DFT results

We ran r²SCAN+rVV10 on a surface Rh atom (bonded to 9 Rh, and to 2 C of the adsorbate; 0.2 Å above the adsorbate-free surface's top heavy atom; one of 2 alike) beside the adsorbed product of the step RuCp2 → Ru(C5H5)* + C5H5* on bare Rh(111) (coverage 1.01 per nm²) (remark: the product may have lower forms) and found that its d_min(Rh–Rh) is 2.67 Å, its maximum bond distance r_max(Rh–Rh) is 2.78 Å, its length of the shortest rhodium–carbon bond to the adsorbate is 2.16 Å and its Rh-C bond length to adsorbate (max) is 2.19 Å.